Within HSE06, the Mn-Ni compound MnNi3 (#139) is found to have an electronic DOS in a window of about ±0.2 eV centered on the Fermi energy of 0.285 states/eV per atom, a spin polarization P close to the Fermi level of -33.13 % and a max. atomic spin moment m_s of 3.859 μB. Measurements on MnNi3 (Pm-3m) find an ordered moment of 3.18 μB (for Mn, ordered alloy, average Mn moment).
TeSbCl (#156) was studied in r2SCAN+D3(BJ), where its isotropic shear modulus μ (Hill approximation) equals 14.47 GPa, its E_VRH equals 36.42 GPa, its elastic constant C11 equals 63.06 GPa, its elastic constant C12 equals 16.98 GPa and its elastic constant C13 equals 13.86 GPa.